DFT results

| Compound | Symmetry | Theory | Formation energy from the elements [eV atom⁻¹] |
|---|---|---|---|
| CoPtZnAl | #216 | r²SCAN | -0.59 |
| Al2SnSe4 | #66 | r2SCAN+rVV10 | -0.83 |
| EuDyAgS3 | #12 | r²SCAN | -1.87 |
| V2NiCu | #123 | r²SCAN | -0.04 |
| Na3Ag2Sn4 | C2/m | r²SCAN | -0.20 |
| NaYZnCl6 | P-31c | r2SCAN+rVV10 | -2.14 |
| Cs2BiBr5 | #62 | r2SCAN+rVV10 | -1.49 |
| La2Ru2Ga | #64 | r²SCAN | -0.46 |
| Rb4MnBr7 | #12 | r2SCAN+U+rVV10 | -1.62 |
| Ag2MnTi2S6 | #162 | r²SCAN | -1.02 |
| AcAg2Ge2 | #139 | r²SCAN | -0.49 |
| Ca2MnVO7 | #8 | r2SCAN+U | -2.54 |